First-principles data

TM predicts that an isolated sheet of In$_{2}$AlSe$_{3}$ (P1, #1) (N = 2 layers) has an electron affinity of 3.96 eV.
mBEEF predicts that BiBaLi(11$\bar{2}$0) surface (P6$_{3}$/mmc, #194) (5.0 Å thick layer) has an electron affinity of 2.22 eV.